Computed values

cubic NiPtC$_{6}$N$_{6}$ (Fm$\bar{3}$m, no. 225), neutral C on the N site (C$_\text{N}$), 28-atom cell by HSE06 -> calculated gap between filled and empty levels 1.817 eV, net spin moment of the cell 3 μB, largest spin moment on one atom 1.696 μB
FePdP (P4/nmm), (100) surface, 10.8 Å film by rev-vdW-DF2 -> net moment 0.32 μB/atom
Mg2Sc2MnS6 (C2/m) by PBEsol -> lowest optical phonon at the zone centre (negative if imaginary) 91.29 cm⁻¹
tetragonal AuNiTaTi (P4mm, no. 99) by HSE06 -> calculated band gap 0.00 eV